With TASK on r2SCAN geometries, we obtain for W-substituted rutile GeO2 (P42/mnm) ([W] = 1.5×10²¹ cm⁻³, 4.17% of Ge sites) (periodic charge-neutral dopants, lattice of the undoped crystal from r2SCAN, site point group mmm, no spin-orbit coupling) (remark: not checked against measurements; another form is close in energy, and other methods may prefer it) a mean energy of the lowest minority-spin W d level in the conduction band above the valence band edge of 5.03 eV, a bottom of the lowest W d level in the minority-spin channel of the conduction band, relative to the valence band maximum of 4.94 eV, an upper edge of the lowest minority-spin W d band in the conduction band, above the VBM of 5.09 eV, an electron filling of the lowest spin-minority W d-derived level in the conduction band of 0.0 % and a localization on W of the lowest minority-spin W d level in the CB of 65 %.